Simulation summary

Task: estimate the PET-OMat-S (machine-learned potential) result for Mn2FeNi2CoAl2 [P-4m2] (lattice fixed to that of Mn2FeIr2CoAl2).
Answer: Voigt–Reuss–Hill shear modulus 70.07 GPa, VRH Young's modulus 173.7 GPa, single-crystal elastic constant C11 226.3 GPa, single-crystal elastic constant C12 22.64 GPa, single-crystal elastic constant C13 84.59 GPa and single-crystal elastic constant C33 164.7 GPa

Q: What does PET-OMat-S (machine-learned potential) give for Ga5Al3Sb6As2 [Cm]?
A: The Voigt–Reuss–Hill shear modulus is 30.16 GPa, the VRH Young's modulus is 75.08 GPa, the Poisson's ratio (Voigt–Reuss–Hill average) is 0.245, the Vickers hardness predicted by an empirical model is 4.554 GPa, the polycrystalline longitudinal sound velocity is 4.313 km/s and the shear sound speed (polycrystalline) is 2.507 km/s.

Q: What does MACE-MPA-0 (machine-learned potential) give for Cs2FeSe2O6 [R-3m]?
A: The Voigt–Reuss–Hill shear modulus is 11.02 GPa, the VRH Young's modulus is 29.58 GPa, the single-crystal elastic constant C11 is 80.35 GPa, the single-crystal elastic constant C12 is 59.53 GPa, the single-crystal elastic constant C13 is 17.27 GPa and the single-crystal elastic constant C33 is 21.66 GPa.

Q: What does SevenNet-0 (machine-learned potential) give for LaMg2Si2 [P-3m1]?
A: The Voigt–Reuss–Hill shear modulus is 23.54 GPa, the VRH Young's modulus is 61.29 GPa, the single-crystal elastic constant C11 is 85.55 GPa, the single-crystal elastic constant C12 is 33.13 GPa, the single-crystal elastic constant C13 is 41.43 GPa and the single-crystal elastic constant C33 is 62.78 GPa.

Task: estimate the rev-vdW-DF2 result for ZrHfSnSe6 [P3m1].
Answer: Voigt–Reuss–Hill shear modulus 21.41 GPa, VRH Young's modulus 52.91 GPa, single-crystal elastic constant C11 110.1 GPa, single-crystal elastic constant C12 24.70 GPa and single-crystal elastic constant C13 10.22 GPa

Q: What does EAM (force field) give for TiW2Cu [P4mm] (remark: doubtful: it relaxed to a cell whose proportions differ from the given one's by over 8%)?
A: The Voigt–Reuss–Hill shear modulus is 87.40 GPa, the VRH Young's modulus is 226.6 GPa, the single-crystal elastic constant C11 is 300.7 GPa, the single-crystal elastic constant C12 is 136.3 GPa, the single-crystal elastic constant C13 is 145.5 GPa and the single-crystal elastic constant C33 is 224.9 GPa.

Task: estimate the r2SCAN result for NiCdC6N6 [Fm-3m].
Answer: Voigt–Reuss–Hill shear modulus 11.80 GPa, VRH Young's modulus 32.73 GPa, single-crystal elastic constant C11 94.66 GPa, single-crystal elastic constant C12 24.79 GPa and single-crystal elastic constant C44 4.51 GPa

Task: estimate the MACE-MPA-0 (machine-learned potential) result for InAlB2N4 [I-42m].
Answer: Voigt–Reuss–Hill shear modulus 109.8 GPa, VRH Young's modulus 283.3 GPa, single-crystal elastic constant C11 307.2 GPa, single-crystal elastic constant C12 163.8 GPa, single-crystal elastic constant C13 177.2 GPa and single-crystal elastic constant C33 389.4 GPa

Q: What does optB86b-vdW give for carbon dioxide [P42/mnm]?
A: The Voigt–Reuss–Hill shear modulus is 3.95 GPa, the VRH Young's modulus is 10.39 GPa, the single-crystal elastic constant C11 is 10.08 GPa, the single-crystal elastic constant C12 is 8.92 GPa and the single-crystal elastic constant C13 is 8.21 GPa.
In experiments on CO2 (solid, Pa-3), the Young's modulus is 13.12 GPa (80 K).

Task: estimate the PET-OMat-S (machine-learned potential) result for LaInHgS3 [Cmcm].
Answer: Voigt–Reuss–Hill shear modulus 8.40 GPa, VRH Young's modulus 20.79 GPa, Poisson's ratio (Voigt–Reuss–Hill average) 0.238, polycrystalline longitudinal sound velocity 2.198 km/s, shear sound speed (polycrystalline) 1.289 km/s and elastic Debye temperature θD 136.7 K

Task: estimate the PBEsol result for NbFeAs [P-62m] (remark: not the ground state).
Answer: Voigt–Reuss–Hill shear modulus 95.68 GPa, VRH Young's modulus 252.1 GPa, single-crystal elastic constant C11 350.5 GPa, single-crystal elastic constant C12 154.5 GPa, single-crystal elastic constant C13 182.4 GPa and single-crystal elastic constant C33 329.9 GPa

Q: What does PET-OMAD-S (machine-learned potential) give for SrCd2InGe [I4mm]?
A: The Voigt–Reuss–Hill shear modulus is 23.87 GPa, the VRH Young's modulus is 61.36 GPa, the single-crystal elastic constant C11 is 75.47 GPa, the single-crystal elastic constant C12 is 27.45 GPa, the single-crystal elastic constant C13 is 34.79 GPa and the single-crystal elastic constant C33 is 86.52 GPa.

Task: estimate the EAM (force field) result for NiAg2Cu5 [Pmmm] (remark: doubtful: it relaxed to a cell whose proportions differ from the given one's by over 8%).
Answer: Voigt–Reuss–Hill shear modulus 23.96 GPa, VRH Young's modulus 67.26 GPa, Poisson's ratio (Voigt–Reuss–Hill average) 0.404, polycrystalline longitudinal sound velocity 4.037 km/s, shear sound speed (polycrystalline) 1.622 km/s and elastic Debye temperature θD 229.7 K

Q: What does MACE-MPA-0 (machine-learned potential) give for Ag4Mg5Al [P4/mmm]?
A: The Voigt–Reuss–Hill shear modulus is 18.46 GPa, the VRH Young's modulus is 49.76 GPa, the single-crystal elastic constant C11 is 69.28 GPa, the single-crystal elastic constant C12 is 50.19 GPa, the single-crystal elastic constant C13 is 52.07 GPa and the single-crystal elastic constant C33 is 53.72 GPa.

Q: What does PET-OMAD-S (machine-learned potential) give for SrCaSe4 [P4/nbm]?
A: The Voigt–Reuss–Hill shear modulus is 26.95 GPa, the VRH Young's modulus is 68.05 GPa, the single-crystal elastic constant C11 is 77.07 GPa, the single-crystal elastic constant C12 is 50.11 GPa, the single-crystal elastic constant C13 is 25.99 GPa and the single-crystal elastic constant C33 is 75.29 GPa.

Task: estimate the PET-OMat-S (machine-learned potential) result for Sr3Ga [P4/mmm].
Answer: Voigt–Reuss–Hill shear modulus 10.04 GPa, VRH Young's modulus 25.04 GPa, single-crystal elastic constant C11 33.17 GPa, single-crystal elastic constant C12 11.19 GPa, single-crystal elastic constant C13 10.35 GPa and single-crystal elastic constant C33 21.69 GPa